compound; space group; case; method; remark; result
rock-salt PbSe; Fm-3m; -; PBE; -; highest Gamma-point phonon wavenumber of the calculated cell 96.20 cm⁻¹
Cd2TeSe; P-4m2; -; PET-OMAD-S (machine-learned potential); -; "highest Gamma-point phonon wavenumber of the calculated cell 172.7 cm⁻¹; E_mix (ref. CdTe and CdSe, both F-43m) 14.38 meV/atom"
AlB5N6; P31m; -; PBEsol; -; "highest Gamma-point phonon wavenumber of the calculated cell 1051 cm⁻¹; E_mix (ref. AlN and BN, both P63mc) 133.6 meV/atom"
Mg2Sn3Ge3O8; Pm; -; SevenNet-l3i5 (machine-learned potential); -; highest Gamma-point phonon wavenumber of the calculated cell 564.0 cm⁻¹
Al2InGa3As6; P31m; -; PBEsol; -; "highest Gamma-point phonon wavenumber of the calculated cell 360.5 cm⁻¹; E_mix (ref. InGaAs2 and AlGaAs2, both P3m1) -4.734 meV/atom"
SrCaHgSn; I-4m2; -; PET-MAD-S 1.6 (machine-learned potential); -; "highest Gamma-point phonon wavenumber of the calculated cell 189.0 cm⁻¹; E_mix (ref. Sr2HgSn and Ca2HgSn, both Fm-3m) 9.818 meV/atom"
AlGaP2; P-4m2; -; r²SCAN; -; highest Gamma-point phonon wavenumber of the calculated cell 437.4 cm⁻¹
Zr3S4Se2; C2/m; -; PET-OMat-S+D3(BJ) (machine-learned potential); -; highest Gamma-point phonon wavenumber of the calculated cell 322.9 cm⁻¹
Sc6B2TlSn; Fm-3m; -; r²SCAN; doubtful: differences from other cells or methods may come from unequal k-meshes, smearings or other settings; highest Gamma-point phonon wavenumber of the calculated cell 552.8 cm⁻¹
Se; C2; -; vdW-DF-cx; doubtful: it relaxed to a cell whose proportions differ from the given one's by over 8%; highest Gamma-point phonon wavenumber of the calculated cell 214.5 cm⁻¹
Sr2HfZrO6; P4/mbm; -; MACE-MPA-0 (machine-learned potential); -; highest Gamma-point phonon wavenumber of the calculated cell 775.4 cm⁻¹
Rb2TeBr5Cl; I4mm; -; r²SCAN; -; highest Gamma-point phonon wavenumber of the calculated cell 240.9 cm⁻¹
SnC3Si12; I-4m2; -; PET-OMAD-S (machine-learned potential); -; "highest Gamma-point phonon wavenumber of the calculated cell 678.6 cm⁻¹; E_mix (ref. SnSi3 and CSi3, both P-4m2) 116.5 meV/atom"
Zn4SnSiO8; F-43m; -; r²SCAN; -; highest Gamma-point phonon wavenumber of the calculated cell 776.7 cm⁻¹
In2SbAs; P-4m2; -; r²SCAN; -; "highest Gamma-point phonon wavenumber of the calculated cell 196.1 cm⁻¹; E_mix (ref. InSb and InAs, both F-43m) 24.67 meV/atom"
Ga6Te3SeS2; -; freestanding sheet; PET-OMAD-S (machine-learned potential); -; highest Gamma-point phonon wavenumber of the calculated cell 299.7 cm⁻¹
PtAlGa; F-43m; -; PBEsol; -; "highest Gamma-point phonon wavenumber of the calculated cell 277.8 cm⁻¹; E_mix (ref. PtGa2 and PtAl2, both Fm-3m) -8.975 meV/atom"
tetragonal SrZrO3; I4/mcm; -; r²SCAN+D3(BJ)-ATM; -; highest Gamma-point phonon wavenumber of the calculated cell 813.7 cm⁻¹
Sn2FeTaO6; Fm-3m; -; MACE-MPA-0 (machine-learned potential); not the ground state; highest Gamma-point phonon wavenumber of the calculated cell 760.5 cm⁻¹
CaI2; P-3m1; -; PET-MAD-S 1.6+D3(BJ) (machine-learned potential); -; highest Gamma-point phonon wavenumber of the calculated cell 217.9 cm⁻¹
zincblende SiGe; -; -; PBE; -; highest Gamma-point phonon wavenumber of the calculated cell 399.1 cm⁻¹
Si3C5; P-43m; -; MACE-MPA-0 (machine-learned potential); -; "highest Gamma-point phonon wavenumber of the calculated cell 721.0 cm⁻¹; ΔH_mix from the Fd-3m end members C and Si 174.1 meV/atom"
Na2Li2Se3S; P3m1; -; PET-OMat-S (machine-learned potential); -; highest Gamma-point phonon wavenumber of the calculated cell 348.3 cm⁻¹
TlGaSe2; I4/mcm; -; r²SCAN; -; highest Gamma-point phonon wavenumber of the calculated cell 273.4 cm⁻¹
CsCaBrCl2; P4/mmm; -; PBE; -; highest Gamma-point phonon wavenumber of the calculated cell 240.4 cm⁻¹
Ag3NbS4; P-43m; -; PBE; -; "highest Gamma-point phonon wavenumber of the calculated cell 378.8 cm⁻¹; polycrystalline Poisson's ratio ν (Hill average) 0.278; longitudinal sound velocity vl (polycrystalline) 3.150 km/s; polycrystalline shear wave velocity 1.746 km/s; elastic Debye temperature θD 190.0 K"
CsRbH4P2O8; Pm; -; PBE; -; highest Gamma-point phonon wavenumber of the calculated cell 2810 cm⁻¹
Ca2ZrHfO6; R3m; -; MACE-MPA-0 (machine-learned potential); -; highest Gamma-point phonon wavenumber of the calculated cell 816.1 cm⁻¹
MoWO6; P4mm; -; PET-OMAD-S (machine-learned potential); -; highest Gamma-point phonon wavenumber of the calculated cell 996.9 cm⁻¹
GeSc2Te2S2; I-4m2; -; MACE-MPA-0 (machine-learned potential); -; highest Gamma-point phonon wavenumber of the calculated cell 248.7 cm⁻¹
SrPbHfTiO6; Pmmm; -; SevenNet-l3i5 (machine-learned potential); -; highest Gamma-point phonon wavenumber of the calculated cell 779.5 cm⁻¹
TlScF4; P4/mmm; -; PBEsol; -; highest Gamma-point phonon wavenumber of the calculated cell 637.3 cm⁻¹